Calculated properties

We ran optB88-vdW//rev-vdW-DF2 on the reaction NiCp(NO)* → Ni(cyclo[CCHCHCHCH])(NO)* + H* on Si-terminated NiSi2(111) precovered with 7.8 Cl per nm² (1.15 nm² cell) (remark: the same calculation in rev-vdW-DF2 missed its lab check on clean surfaces' barriers; the surface itself rearranges; the layer rearranges into a higher form than its reference, and a lower one may exist; any barrier to entering the layer is left out) and found that its energy of the transition state relative to the gas-phase reactant is 1.89 eV.